r²SCAN run on Ho1 In5 Rh1 (P4/mmm) finished: electrons per atom (filled shells, In 5p) = 2.0, band centre from the Fermi level (filled shells, In 5p) = -3.44 eV
r²SCAN run on La3 Pd8 Zn1 (R3m) finished: electrons per atom (filled shells, La 5d) = 2.1, band centre from the Fermi level (filled shells, La 5d) = -2.88 eV, electrons per atom (filled shells, La 4f) = 0.2, band centre from the Fermi level (filled shells, La 4f) = -2.43 eV, electrons per atom (filled shells, Pd 4d) = 9.3, band centre from the Fermi level (filled shells, Pd 4d) = -3.05 eV
r²SCAN run on B1 Ni4 P1 (C2/c) finished: electrons per atom (filled shells, Ni 3d) = 8.8, band centre from the Fermi level (filled shells, Ni 3d) = -2.36 eV, electrons per atom (filled shells, B 2p) = 2.8, band centre from the Fermi level (filled shells, B 2p) = -5.53 eV, electrons per atom (filled shells, P 3p) = 3.8, band centre from the Fermi level (filled shells, P 3p) = -5.94 eV
r²SCAN run on Eu1 In1 Pt1 (Pnma) finished: electrons per atom (filled shells, Eu 5d) = 1.7, band centre from the Fermi level (filled shells, Eu 5d) = -2.93 eV, electrons per atom (filled shells, Eu 4f) = 6.8, band centre from the Fermi level (filled shells, Eu 4f) = -0.35 eV, electrons per atom (filled shells, Pt 5d) = 9.0, band centre from the Fermi level (filled shells, Pt 5d) = -3.17 eV
r²SCAN run on Hf1 Rh1 Sn1 (P-62c) finished: electrons per atom (filled shells, Sn 5p) = 2.9, band centre from the Fermi level (filled shells, Sn 5p) = -3.62 eV
r²SCAN run on Mg7Al (Fm-3m) finished: electrons per atom (filled shells, Al 3p) = 3.4, band centre from the Fermi level (filled shells, Al 3p) = -2.57 eV
r²SCAN run on Ca2 Ir3 Rh1 (R-3m) finished: electrons per atom (filled shells, Rh 4d) = 8.5, band centre from the Fermi level (filled shells, Rh 4d) = -2.25 eV, electrons per atom (filled shells, Ir 5d) = 8.1, band centre from the Fermi level (filled shells, Ir 5d) = -2.73 eV
r²SCAN run on Ba1 O6 Po1 Ru1 (P312) finished: electrons per atom (filled shells, Ba 5p) = 5.9, band centre from the valence band top (filled shells, Ba 5p) = -11.09 eV, electrons per atom (filled shells, Ru 4d) = 5.5, band centre from the valence band top (filled shells, Ru 4d) = -4.20 eV, electrons per atom (filled shells, Po 6p) = 1.5, band centre from the valence band top (filled shells, Po 6p) = -5.27 eV